{"compound": "ordered TiTe0.5Se0.5", "space_group": "P-6m2, no. 187", "method": "PBEsol+DMFT", "largest paramagnetic-state d-shell local moment at long times [μB]": 0.302, "maximum short-time (τ = 0) d-shell moment [μB]": 1.716, "quasiparticle mass enhancement": 1.390}
{"compound": "V2ZnSe4", "space_group": "C2/m, no. 12", "system": "biaxially strained by +1.5% in the (001) plane", "method": "PBEsol+DMFT", "largest paramagnetic-state d-shell local moment at long times [μB]": 1.001, "maximum short-time (τ = 0) d-shell moment [μB]": 2.074, "quasiparticle mass enhancement": 2.133}
{"compound": "Ti3GeN2", "space_group": "P63/mmc", "method": "PBEsol+DMFT", "largest paramagnetic-state d-shell local moment at long times [μB]": 0.100, "maximum short-time (τ = 0) d-shell moment [μB]": 1.546, "quasiparticle mass enhancement": 1.175}
{"compound": "Al3CuNiPdZr3", "space_group": "P-6, no. 174", "system": "biaxially strained by -0.75% in the (11-20) plane", "method": "PBEsol+DMFT", "largest paramagnetic-state d-shell local moment at long times [μB]": 0.030, "maximum short-time (τ = 0) d-shell moment [μB]": 0.997, "quasiparticle mass enhancement": 1.017}